DFT results

When InPd3O6 (space group Cmmm) is calculated with r2SCAN, the largest spin magnetic moment in an atom-centered sphere is 0.22 μ_B, the avg. spin splitting (VBM − 1 eV to VBM) is 0.072 eV, the mean spin splitting ⟨ΔE_s⟩ of the empty bands (lowest 1 eV) is 0.097 eV and the max. current spin polarization P_max is 36 %. When CuCe3S6 (space group Cmc21) is calculated with r2SCAN, the largest spin magnetic moment in an atom-centered sphere is 0.58 μ_B, the avg. spin splitting (VBM − 1 eV to VBM) is 0.003 eV, the mean spin splitting ⟨ΔE_s⟩ of the empty bands (lowest 1 eV) is 0.004 eV and the altermagnetic stabilisation energy, min E_other − min E_AM is 0.0 meV per magnetic atom. We ran r2SCAN on Fe2ThGe2 (space group I4/mmm) and found that its largest spin magnetic moment in an atom-centered sphere is 2.61 μ_B. When FeZrSc (space group C2/m) is calculated with r2SCAN, the largest spin magnetic moment in an atom-centered sphere is 2.20 μ_B.